{"formula": "Bi2Te2Se", "sg": "R-3m, #166", "xc": "DFT-LDA", "wavenumber of the lowest-lying optical phonon at the Brillouin zone centre (negative if imaginary) [cm-1]": 42.94}
{"formula": "hcp iron", "sg": "P63/mmc, #194", "case": "ε_biax = +0.5% in the (0001) plane", "xc": "optB88-vdW", "wavenumber of the lowest-lying optical phonon at the Brillouin zone centre (negative if imaginary) [cm-1]": 209.1}
{"formula": "indium monotelluride", "sg": "P63/mmc, #194", "xc": "PBE+D3(BJ)", "wavenumber of the lowest-lying optical phonon at the Brillouin zone centre (negative if imaginary) [cm-1]": 17.20}
{"formula": "rock-salt LaSb", "sg": "Fm-3m", "case": "+1% biaxial strain in the (001) plane", "xc": "vdW-DF2", "wavenumber of the lowest-lying optical phonon at the Brillouin zone centre (negative if imaginary) [cm-1]": 84.53}
{"formula": "NbVAsP", "sg": "Imm2, #44", "xc": "PET-OMat-S (machine-learned potential)", "wavenumber of the lowest-lying optical phonon at the Brillouin zone centre (negative if imaginary) [cm-1]": 175.0}
{"formula": "LiCaAgAl", "sg": "F-43m, #216", "case": "pressure: 5 GPa", "xc": "DFT (PBE)", "wavenumber of the lowest-lying optical phonon at the Brillouin zone centre (negative if imaginary) [cm-1]": 138.5}
{"formula": "Cs2AgYCl6", "sg": "Fm-3m", "case": "+2% biaxial strain in the (001) plane, other dimensions held", "xc": "DFT (PBEsol)", "wavenumber of the lowest-lying optical phonon at the Brillouin zone centre (negative if imaginary) [cm-1]": 12.58, "⟨ε∞⟩": 3.227, "directionally averaged long-wavelength refractive index": 1.796, "linear birefringence (e-ray index minus o-ray index)": 0.011}
{"formula": "TaTiC", "sg": "P-3m1, #164", "xc": "MACE-MPA-0 (machine-learned potential)", "wavenumber of the lowest-lying optical phonon at the Brillouin zone centre (negative if imaginary) [cm-1]": 52.97}
{"formula": "NiAsS", "sg": "Immm", "xc": "PET-OMat-S (machine-learned potential)", "wavenumber of the lowest-lying optical phonon at the Brillouin zone centre (negative if imaginary) [cm-1]": -27.37}
{"formula": "Cu2CdZnO4", "sg": "P4/mmm, #123", "xc": "SevenNet-l3i5 (machine-learned potential)", "wavenumber of the lowest-lying optical phonon at the Brillouin zone centre (negative if imaginary) [cm-1]": 94.96}
{"formula": "HfZrSSe3", "sg": "P3m1, #156", "case": "ε_biax = -0.75% in the (0001) plane", "xc": "PBE+D3(BJ)", "wavenumber of the lowest-lying optical phonon at the Brillouin zone centre (negative if imaginary) [cm-1]": 27.62}
{"formula": "Hf2ZrS6", "sg": "R-3, #148", "case": "ε_biax = +2% in the (0001) plane", "xc": "SevenNet-0+D3(BJ) (machine-learned potential)", "wavenumber of the lowest-lying optical phonon at the Brillouin zone centre (negative if imaginary) [cm-1]": 62.26}
{"formula": "Rb2PbSnI6", "sg": "P4/mmm, #123", "case": "lattice parameters set to Cs2PbSnI6 values", "xc": "DFT (PBE)", "wavenumber of the lowest-lying optical phonon at the Brillouin zone centre (negative if imaginary) [cm-1]": -40.58}
{"formula": "IrPd3Si4", "sg": "Pm, #6", "xc": "PET-OMat-S (machine-learned potential)", "wavenumber of the lowest-lying optical phonon at the Brillouin zone centre (negative if imaginary) [cm-1]": 80.48}
{"formula": "HfZrN2", "sg": "P4/mmm, #123", "xc": "DFT (PBEsol)", "wavenumber of the lowest-lying optical phonon at the Brillouin zone centre (negative if imaginary) [cm-1]": 177.6}
{"formula": "TaNb2BiO10", "sg": "Amm2, #38", "xc": "DFT (r2SCAN)", "wavenumber of the lowest-lying optical phonon at the Brillouin zone centre (negative if imaginary) [cm-1]": 41.81}
{"formula": "3R-WS2", "sg": "R3m", "case": "+2% biaxial strain in the (10-10) plane, other dimensions held", "xc": "SevenNet-l3i5+D3(BJ) (machine-learned potential)", "wavenumber of the lowest-lying optical phonon at the Brillouin zone centre (negative if imaginary) [cm-1]": 240.9}
{"formula": "rutile SnO2", "sg": "P42/mnm", "case": "-2% biaxial strain in the (110) plane", "xc": "DFT (PBEsol)", "wavenumber of the lowest-lying optical phonon at the Brillouin zone centre (negative if imaginary) [cm-1]": 66.19}
{"formula": "InGaAlAs3", "sg": "P3m1, #156", "case": "ε = +1.5% along [11-20], all other strain components zero", "xc": "SevenNet-0 (machine-learned potential)", "wavenumber of the lowest-lying optical phonon at the Brillouin zone centre (negative if imaginary) [cm-1]": 43.88}
{"formula": "monoclinic InSe", "sg": "C2/m", "case": "at 1 GPa", "xc": "PET-OMat-S+D3(BJ) (machine-learned potential)", "remark": "doubtful: it relaxed to a cell whose proportions differ from the given one's by over 8%", "wavenumber of the lowest-lying optical phonon at the Brillouin zone centre (negative if imaginary) [cm-1]": 16.62}
{"formula": "CaMgZn4As4", "sg": "P2/m", "xc": "PBEsol+D3(BJ)", "wavenumber of the lowest-lying optical phonon at the Brillouin zone centre (negative if imaginary) [cm-1]": 58.26}
{"formula": "RuCu2Al6", "sg": "I4/mmm, #139", "xc": "PET-OMAD-S (machine-learned potential)", "wavenumber of the lowest-lying optical phonon at the Brillouin zone centre (negative if imaginary) [cm-1]": 100.4}
{"formula": "CdHgSTe", "sg": "P3m1, #156", "case": "ε_biax = +1.6% in the (0001) plane", "xc": "DFT (PBEsol)", "wavenumber of the lowest-lying optical phonon at the Brillouin zone centre (negative if imaginary) [cm-1]": 23.66}
{"formula": "InGaAl2P4", "sg": "R3m", "case": "-3% biaxial strain in the (0001) plane", "xc": "DFT (PBEsol)", "wavenumber of the lowest-lying optical phonon at the Brillouin zone centre (negative if imaginary) [cm-1]": 48.57}